Calculated properties

compound & space group & system & measured & method & remark & result \\
\hline
Mo$_2$SeS$_3$ & - & two-dimensional (2D) nanosheet, +1.6% biaxial strain in its plane & - & GLLB-SC & - & hole conductivity effective mass (directional harmonic mean) 2.101 m₀ \\
rhombohedral ScYO$_3$ & No. 161 & -0.75% uniaxial strain along [0001] & - & PBEsol & doubtful & hole conductivity effective mass (directional harmonic mean) 1.560 m₀ \\
tetragonal yttrium oxytelluride & No. 139 & -1% biaxial strain in the (001) plane & - & r2SCAN & - & hole conductivity effective mass (directional harmonic mean) 0.425 m₀; strain-induced change in total energy 2.740 meV/atom; direction-averaged in-plane stress σ$_{ip}$ (positive for tension) -2.294 GPa \\
Sr2CP2Cl2 & C2/m & -1% biaxial strain in the (001) plane & - & PBE & - & hole conductivity effective mass (directional harmonic mean) 0.854 m₀; strain-induced change in total energy 0.596 meV/atom; direction-averaged in-plane stress σ$_{ip}$ (positive for tension) -0.315 GPa \\
zhangpeishanite (BaFCl) & - & at 0.5 GPa & - & PBE & - & hole conductivity effective mass (directional harmonic mean) 1.521 m₀ \\
ordered ZnS0.25Se0.25Te0.5 & Pm & - & - & PBE+D3 & - & hole conductivity effective mass (directional harmonic mean) 0.183 m₀ \\
monoclinic SnSi$_3$O$_8$ & No. 5 & -3.6% biaxial strain in the (001) plane, other dimensions held & - & revPBE+D3(BJ) & - & hole conductivity effective mass (directional harmonic mean) 3.157 m₀ \\
CdZnSnO4 & Pmc21 & at 8 GPa & - & PW91 & doubtful & hole conductivity effective mass (directional harmonic mean) 2.286 m₀ \\
monoclinic HfSSe & No. 12 & - & - & PBE+D3(BJ) & - & hole conductivity effective mass (directional harmonic mean) 0.277 m₀ \\
cubic Cs$_2$CdPbBr$_6$ & No. 225 & - & - & PBE+D3(BJ) & - & hole conductivity effective mass (directional harmonic mean) 0.557 m₀ \\
orthorhombic InGa$_4$P$_5$ & No. 44 & - & - & TASK & - & hole conductivity effective mass (directional harmonic mean) 0.243 m₀ \\
tetragonal CuAlGeSe$_4$ & No. 82 & -1% biaxial strain in the (100) plane & - & PBEsol & - & hole conductivity effective mass (directional harmonic mean) 0.270 m₀; strain-induced change in total energy 1.034 meV/atom; direction-averaged in-plane stress σ$_{ip}$ (positive for tension) -0.704 GPa \\
2H-gallium(III) phosphide & - & - & GaP (sphalerite, F-43m): hole mass 0.67 m_e & PBEsol & - & hole conductivity effective mass (directional harmonic mean) 0.259 m₀ \\
tetragonal Sr$_2$ScNbO$_6$ & No. 87 & - & - & PBE & doubtful & hole conductivity effective mass (directional harmonic mean) 2.235 m₀ \\
Cd3Zn3S5Se & P3m1 & +2% uniaxial strain along [11-20] & - & PBEsol & - & hole conductivity effective mass (directional harmonic mean) 0.339 m₀; strain-induced change in total energy 1.574 meV/atom; uniaxial stress σ (positive in tension) 1.198 GPa \\
monoclinic TaNbO$_5$ & No. 12 & -2.4% uniaxial strain along [010] & - & r2SCAN & - & hole conductivity effective mass (directional harmonic mean) 1.808 m₀; strain-induced change in total energy 12.75 meV/atom; uniaxial stress σ (positive in tension) -10.17 GPa \\